We ran GGA-PBEsol on IrMn3 (P6_3/mmc, hexagonal) and found that its electronic density of states near the Fermi level (within about 0.2 eV) is 1.099 states/eV per atom.
We ran GGA-PBEsol on HfTiZr2O8 (P1) (remark: doubtful: this method may have relaxed the cell to another structure than the given one) and found that its volume per atom is 11.1 Å^3/atom.
When the (11-20) MgZr surface (R-3m, rhombohedral) (10.6 Å thick film) is calculated with WC, the work function Φ is 3.44 eV.
We ran GGA-PBE on a substitutional S impurity at the As site (S_As) (next to 2 Al and 2 Ga) in Al2As3Ga (I-4m2, tetragonal) (dopant: S, 16.7%) and found that its a-axis length is 4.061 Å, its length of lattice vector c is 17.14 Å, its ⟨d⟩ from the doped site to its 4 NNs is 2.483 Å and its ΔV/V (per-atom volumes) is -0.289 %.
When Cs2SnPbF6 (P4/mmm) is calculated with GGA-PBEsol, the theoretical bandgap energy is 1.75 eV.
When a neutral N self-interstitial (N_i) in Ge2N4Si (Cc, monoclinic) (28-atom cell, chemical potentials of the pure elements) is calculated with LDA (remark: doubtful: it includes the strain energy of another functional's geometry), the formation energy is 3.20 eV.
We ran r²SCAN+D4 on ordered Sb2Se0.5Te2.5 (P-1, triclinic) and found that its theoretical gap between the highest occupied and lowest unoccupied levels is 0.064 eV.
We ran r²SCAN on the (0001) alpha-quartz germanium oxide surface (P3_121, trigonal) (13.4 Å thick film) and found that its CBM depth below vacuum is 4.97 eV.